{"formula": "monoclinic Ga4AgCa", "sg": "C2/m, #12", "case": "(110)-oriented surface, 15.3 Å film", "xc": "HSE06", "electronic DOS in a window of about ±0.2 eV centered on the Fermi energy [states/eV per atom]": 0.307}
{"formula": "tetragonal Al4CoRu3", "sg": "I4/mmm, #139", "case": "(100)-oriented surface, 10.4 Å film", "xc": "PBEsol", "electronic DOS in a window of about ±0.2 eV centered on the Fermi energy [states/eV per atom]": 0.919}
{"formula": "orthorhombic GaY3Si3", "sg": "Imm2, #44", "case": "(010)-oriented surface, 10.4 Å film", "xc": "r2SCAN+SOC", "electronic DOS in a window of about ±0.2 eV centered on the Fermi energy [states/eV per atom]": 0.547}
{"formula": "tetragonal CuAg3", "sg": "P4/nmm, #129", "xc": "LDA", "electronic DOS in a window of about ±0.2 eV centered on the Fermi energy [states/eV per atom]": 0.278}
{"formula": "tetragonal Pt2NbMg", "sg": "P4/mmm, #123", "case": "(110)-oriented surface, 4.0 Å film", "xc": "PBEsol", "electronic DOS in a window of about ±0.2 eV centered on the Fermi energy [states/eV per atom]": 0.794}
{"formula": "hexagonal CuFe3Sc2", "sg": "P6_3/mmc, #194", "case": "(10-10)-oriented surface, 8.3 Å film", "xc": "r2SCAN+rVV10", "electronic DOS in a window of about ±0.2 eV centered on the Fermi energy [states/eV per atom]": 0.871, "spin polarization P close to the Fermi level [%]": -40.34, "maximum atom-resolved spin moment [Bohr magnetons]": 2.846}
{"formula": "InCu2Mg", "case": "(110) surface slab, about 11 Å thick, with Zn for the outermost Cu", "xc": "BEEF-vdW", "remark": "doubtful", "electronic DOS in a window of about ±0.2 eV centered on the Fermi energy [states/eV per atom]": 0.314}
{"formula": "hexagonal Zr6GeBi2", "sg": "P-62m, #189", "xc": "HISS", "electronic DOS in a window of about ±0.2 eV centered on the Fermi energy [states/eV per atom]": 0.276}
{"formula": "monoclinic InAg2Sr2", "sg": "C2/c, #15", "case": "(010)-oriented surface, 12.2 Å film", "xc": "r2SCAN", "electronic DOS in a window of about ±0.2 eV centered on the Fermi energy [states/eV per atom]": 0.696}
{"formula": "tetragonal HfMgSb", "sg": "P4/nmm, #129", "case": "(001)-oriented surface, 22.0 Å film", "xc": "PBEsol", "electronic DOS in a window of about ±0.2 eV centered on the Fermi energy [states/eV per atom]": 0.301}
{"formula": "PtNi2", "sg": "Cmcm", "case": "(010) surface, 11.0 Å film", "xc": "HSE06", "remark": "doubtful: the cells may be in different spin or electronic states, so their differences needn't come from the stated change", "electronic DOS in a window of about ±0.2 eV centered on the Fermi energy [states/eV per atom]": 0.219, "spin polarization P close to the Fermi level [%]": -5.35, "maximum atom-resolved spin moment [Bohr magnetons]": 1.252}
{"formula": "rhombohedral CoRu5", "sg": "R32, #155", "case": "(10-10)-oriented surface, 8.0 Å film", "xc": "PBEsol", "electronic DOS in a window of about ±0.2 eV centered on the Fermi energy [states/eV per atom]": 1.499, "spin polarization P close to the Fermi level [%]": -6.28, "maximum atom-resolved spin moment [Bohr magnetons]": 1.498}
{"formula": "hexagonal Cu2Pd6Ge", "sg": "P-62m, #189", "xc": "HSE03", "electronic DOS in a window of about ±0.2 eV centered on the Fermi energy [states/eV per atom]": 0.292}
{"formula": "tetragonal ZnRh3Nb2", "sg": "P4/mmm, #123", "case": "(110)-oriented surface, 4.1 Å film", "xc": "LDA", "remark": "doubtful", "electronic DOS in a window of about ±0.2 eV centered on the Fermi energy [states/eV per atom]": 0.739}
{"formula": "hexagonal Cu3YMg3", "sg": "P6_3/m, #176", "case": "(0001)-oriented surface, 8.7 Å film", "xc": "SOGGA", "electronic DOS in a window of about ±0.2 eV centered on the Fermi energy [states/eV per atom]": 0.613}
{"formula": "Y3AlSe2", "sg": "Immm", "case": "(001) surface, 6.3 Å film", "xc": "PBEsol", "remark": "doubtful", "electronic DOS in a window of about ±0.2 eV centered on the Fermi energy [states/eV per atom]": 0.533}